First-principles data

Q: What does r²SCAN give for a single O atom inserted into amorphous Zr41Si11N48 (in one cell, at the most stable site, with nearby atoms Si 1.71, Zr 2.16, Zr 2.17 Å away, without zero-point energy) (remark: not checked against measurements; the glass itself settled at a site, which makes this unsure; a site's energy may be too low, if the glass itself settled; a most stable site has a host atom moved to another place, and a lower one may have been missed; a learned potential made the glass)?
A: The solution energy at the most stable site (per atom, from triplet O2 gas) is -5.48 eV.

Q: What does r²SCAN+rVV10 give for the reaction Ge-Se + HCl → Ge-Cl + H-Se of one molecule with one Ge-Se bond in amorphous phase of GeSe (one typical site, bond length 2.43 Å, attacked Ge bound to 2 Se and 1 Ge, leaving Se bound to 2 Ge with a bond angle of 104°) (remark: a learned potential made the glass)?
A: The zero-point correction to the energy of the molecule beside the bond before it reacts (relative to the free gas and the empty glass) is 0.04 eV.

Q: What does rev-vdW-DF2 give for cyclo[CCHCH(O)CHCH] adsorbed on Pt(111)?
A: The net Bader charge on the adsorbate is -0.33 e, the work function change on adsorption (one adsorbate per 1.29 nm²) is -0.75 eV and the highest harmonic wavenumber of the adsorbate is 3098 cm-1.

Q: What does RPBE on PBEsol geometries give for P_W at a ⟨100⟩-type edge dislocation in tungsten (W) (space group Im-3m) (b = ⟨100⟩, line direction ⟨011⟩, slip plane (011), defect spacing of 8.9 Å along the line) (remark: the same calculation in r2SCAN missed its lab check)?
A: The binding energy to the dislocation (positive if they attract) is 3.11 eV.

Task: estimate the HSE06 on r²SCAN geometries result for an H atom (neighbours In at 1.90 Å (which has 5 O), In at 2.00 Å (3 O); nearest O at 2.58 and 2.67 Å) at an O vacancy with one H 2.1 Å away (charge -1; as H on metal; the missing O was bonded to 3 In and 1 Zn; the metals nearest to the vacant site are In at 1.6 Å, In at 1.8 Å, Zn at 2.4 Å, In at 2.8 Å and In at 3.5 Å) in amorphous indium gallium zinc oxide with an atomic ratio of In:Ga:Zn = 10:1:1 (remark: such values missed their lab check, which had only other elements; a learned potential made the glass; it may ionize in a larger cell; metals trap two of the electrons, and in HSE06 such forms are almost never as stable as charge +1).
Answer: quadrupole coupling C_Q of ²H 0.057 MHz and field-gradient asymmetry η 0.15

Q: What does r²SCAN+rVV10//rev-vdW-DF2 give for HCOO adsorbed on Mo(110) precovered with 2.3 (EtCp) per nm² (1.75 nm² cell) (remark: the same calculation in rev-vdW-DF2 missed its lab check on clean surfaces; the clean surface's cell may differ in width)?
A: The change in adsorption energy from the clean surface (positive if weaker) is 0.02 eV.

Q: What does PBEsol ΔSCF on r²SCAN geometries give for an O atom (bonded to 2 Al at 1.72 to 1.86 Å and 1 La at 2.29 Å; bonded to the added La; 3.5 Å into the amorphous Al2O3 from the electrode's outer plane) at La on Al's site (2.4 Å into the amorphous Al2O3 from the electrode's outer plane) in a stack of Mo(110)/a-Al2O3/Mo(110) stack with 6.2 extra O atoms per nm² (remark: atoms' shifts narrowly missed their lab check; one small model of the interface; the stack has a lower, rebuilt form; the shift's zero is unsure by a few tenths of an eV)?
A: The core-level O 1s binding-energy shift (relative to the mean line 3 to 5.5 Å from the metal in the amorphous Al2O3 without the defect) is -1.14 eV, the initial-state part of the O 1s shift (relative to the mean line 3 to 5.5 Å from the metal in the amorphous Al2O3 without the defect) is -0.84 eV and the final-state (screening) part of the O 1s shift (relative to the mean line 3 to 5.5 Å from the metal in the amorphous Al2O3 without the defect) is -0.30 eV.

Task: estimate the HSE06 result for gold substituting for gallium (Au_Ga) in ordered Ga0.125Al0.875N (space group Cm) (ordered alloy).
Answer: emission width at 300 K (hole capture at charge -2) 0.50 eV

Q: What does PBE0-D3(BJ) give for the gas-phase reaction Si(OMe)4 → SiH(OMe)3 + HCHO (remark: not checked against measurements)?
A: The activation entropy at 298 K and 1 bar (one step) is -16 J/(mol K).

Q: What does r²SCAN with HSE06 band edges give for lead substituting for aluminum (Pb_Al) in ordered In0.5Al0.5P (space group P-4m2) (remark: this method missed its lab check on levels)?
A: The zero phonon line (hole capture at charge 0) is 1.38 eV, the relaxation energy (hole capture at charge 0) is 0.24 eV, the mean phonon energy (hole capture at charge 0) is 34 meV, the lower bound on the Huang Rhys factor (hole capture at charge 0) is 7.1, the classical barrier to nonradiative capture (hole capture at charge 0) is 1.36 eV and the emission width at 300 K (hole capture at charge 0) is 0.28 eV.

Task: estimate the r²SCAN result for cadmium substituting for gallium neighboring a vacant gallium site (Cd_Ga–Va_Ga) in wurtzite gallium nitride (space group P63mc) (net spin moment: 3 μB for charge -1, 2 μB for charge -2) (remark: the spin is unsure; the pair isn't bound at some charges; from an extrapolated curve; such barriers missed their lab check, and real ones can be far lower).
Answer: classical capture barrier from the configuration-coordinate curves (hole capture at charge -2) 0.77 eV

Task: estimate the r²SCAN result for a Zn atom (bonded to 4 O; 2.64 Å from the defect) at interstitial H (charge +1; as a hydroxyl; nearest metals Zn at 2.5 Å, Zn at 2.6 Å, Zn at 2.6 Å, Zn at 2.7 Å and Zn at 2.7 Å) in amorphous Ga-Zn oxide (Ga:Zn = 1:5) (remark: such values missed their lab check; a learned potential made the glass; includes a lasting rearrangement of the glass).
Answer: quadrupole coupling C_Q of ⁶⁷Zn 16.9 MHz and field-gradient asymmetry η 0.28

Task: estimate the r²SCAN result for aluminum substituting for scandium neighboring nitrogen substituting for oxygen (Al_Sc–N_O) in cubic scandia (charge +4, C1 symmetry, further mode above the host's phonon bands: the only one, largest on an O with 4 Sc as neighbours).
Answer: harmonic wavenumber 721 cm-1

Q: What does HSE06-D3(BJ)//r²SCAN+rVV10 with a ωB97M-V cluster correction give for the etch step (*O)3Si(CH3) + CF3(g) → (*O)3Si(CH2•) + CHF3(g) (CF3• taking H) on OH-terminated SiO2(101) (α-cristobalite, single silanols, 4.9 OH nm⁻²) (1.63 nm² slab model) (remark: r2SCAN+rVV10 missed its lab check on barriers; a barrierless path may exist; semilocal DFT tends to lower or remove radicals' barriers)?
A: The activation barrier (from the adsorbed state) is 0.65 eV, the transition-state energy (relative to the separated reactants) is 0.46 eV, the reverse barrier (from the adsorbed products) is 0.87 eV and the overall barrier (largest rise from any state to a later one, desorption included) is 0.65 eV.

Task: estimate the PBEsol ΔSCF on r²SCAN+rVV10 geometries result for a C atom (bonded to H, C and Co, and to Si of the surface) of intact adsorbed dicobalt hexacarbonyl tert-butylacetylene on bare NiSi(010), in the setting Pnma, whose b is the shortest axis (coverage 0.44 per nm²) (remark: not checked against measurements; the thin slab distorts; the surface is metastable, as it has a lower form; partly dissociated, with a bond stretched by over 18%; a bond of the surface opens).
Answer: core-level C 1s binding-energy shift (relative to C bonded to H, C and 2 Co in gaseous CCTBA, after adding the adsorbate-free surface's work function) -2.52 eV

Q: What does RPBE on r²SCAN+rVV10 geometries give for one Li atom adsorbed on 2% biaxially tensile-strained free-standing pristine monolayer 1H-WSe2 (remark: the same calculation in r2SCAN+rVV10 missed its lab check)?
A: The binding energy (at its deepest site, against the free atom, positive if bound) is 0.98 eV and the energy relative to the free atom (at the transition state for passing through) is 1.69 eV.

Q: What does RPBE//rev-vdW-DF2 give for the reaction HfCp2* → Hf(cyclo[CCHCHCHCH])(Cp)* + H* on Si-terminated HfSi(210) (axes b < c < a) (remark: this method puts whole depositions too far uphill)?
A: The reaction energy (each species adsorbed separately) is -0.21 eV.

Task: estimate the TASK on r²SCAN geometries result for β-Ga2O3:Ta (C2/m) with [Ta] = 1.6×10²¹ cm⁻³ (4.17% of the Ga sites) (dopants: neutral and periodic, site neighbors: 6 O, lattice: undoped r2SCAN, site symmetry: m, SOC: off) (remark: not checked against measurements; dopant states pin the Fermi level, so the carrier count is an estimate).
Answer: share of the conduction band edge on Ta 11 % and spin splitting of the conduction band edge (minority minus majority) -0.033 eV

Q: What does PBEsol on HSE06 geometries give for an O vacancy (charge +2; 5.5 Å into the amorphous InGaZn4O7 from the interface; nearest its centre are Zn at 2.2 Å, In at 2.4 Å and O at 2.5 Å) in a stack of a-HfO2/a-InGaZn4O7 stack (remark: atoms' shifts narrowly missed their lab check; one small model of the interface; includes a wider rearrangement of the stack)?
A: The initial-state Zn 2p binding-energy shift caused by the defect (one atom 3.4 Å from the defect's centre, the higher in value of 2 sorts there) is 0.54 eV, the initial-state O 1s binding-energy shift caused by the defect (one atom 3.5 Å from the defect's centre, the lower in value of 2 sorts there) is 0.13 eV, the initial-state O 1s binding-energy shift caused by the defect (mean over 2 atoms 3.5 Å from the defect's centre, the higher in value of 2 sorts there) is 0.39 eV and the initial-state O 1s binding-energy shift caused by the defect (one atom 3.6 Å from the defect's centre) is 0.75 eV.

Task: estimate the ωB97M-V/SMD//B3LYP-D4 result for the first intermediate in the aqueous cleavage of the Si-N bond of Si(OH)F2-NHSiH3 (a cluster model of silicon nitride) by H2F3⁻ (3 further explicit waters, etchant at 1 mol/L, associative path; at this point: adduct).
Answer: Si-N Wiberg bond order (bond to the leaving group) 0.77, intrinsic atomic orbital charge on the central Si 1.96 e and intrinsic atomic orbital charge on the leaving N -1.20 e

Task: estimate the r²SCAN result for Mg at the coincidence boundary between Cu (111) and hexagonal wurtzite AlN (000-1) terminated by N (0.72 nm² of interface per solute atom, surface cell ratio 13:9, relative rotation 13.9°, residual AlN strain -2.2% / -2.2%) (remark: not checked against measurements; an idealized interface, with no sites tried inside the AlN; the cell's two interfaces act on each other across the thin layer; the fracture surfaces are metastable; the conductor would break within itself first).
Answer: free-surface segregation energy from a substitutional site in bulk Cu (negative if bound) (solute on the Cu fracture surface) -1.07 eV

Task: estimate the PBEsol result for CaTiO3 (perovskite, 8 f.u.) with In-for-Ti substitution (×2) and O vacancy (×1) (lowest-energy configuration found, zero stress, space group P1, pseudocubic axes with a ≤ b ≤ c) (remark: not checked against measurements).
Answer: lattice constant a 3.837 Å, lattice constant b 3.872 Å, lattice constant c 3.885 Å, volume per formula unit 57.71 Å³, mean bond angle at the anions that join octahedra 149.8 degrees and largest deviation of a cell angle from 90° 1.4 degrees

Task: estimate the r²SCAN+rVV10 result for the band of the twist of SiH2 bonded to two Si (one mode per cell) at the reacting site before the step Cl* + H* → HCl(g) (with both atoms from the first of two neighbouring top atoms that aren't dimerised (SiH-Cl and SiH-H); each site atom also has an outer H) on Si(001)-(2×1) slab with the remaining surface sites passivated by hydrogen (A_cell = 2.4 nm²) (remark: not checked against measurements).
Answer: infrared intensity (per cell, field normal to the surface) 0.0 km/mol

Task: estimate the ωB97M-V//ωB97X-D3(BJ) result for the gas-phase dissociation ScCl2(NEt2)⁻ → ScCl(NEt2)⁻ (rearranged) + Cl (remark: not checked against measurements).
Answer: dissociation energy at 0 K 5.58 eV